Computed values

the first transition state in the aqueous cleavage of the Cd-Se bond of Cd(OH)(H2O)2-SeH (a cluster model of CdSe) by HF, 3 further explicit waters, etchant at 1 mol/L, a path on which the metal first binds the new group; at this point: Cd-F forms
functional: ωB97M-V/SMD//B3LYP-D4
Wiberg bond index of the Cd–Se bond to the leaving group: 0.41
q_IAO(central Cd): 1.47 e
IAO atomic charge on the departing Se atom: -0.78 e

the first transition state in the aqueous cleavage of the Cd-Se bond of Cd(OH)(H2O)2-SeH (a cluster model of CdSe) by HCl, 3 further explicit waters, etchant at 1 mol/L, its parts already together, a path on which the metal first binds the new group; at this point: Cd-Cl forms and Cd-O breaks
functional: ωB97M-V/SMD//B3LYP-D4
Wiberg bond index of the Cd–Se bond to the leaving group: 0.41
q_IAO(central Cd): 1.45 e
IAO atomic charge on the departing Se atom: -0.74 e
Wiberg bond index of the forming Cd–Cl bond: 0.08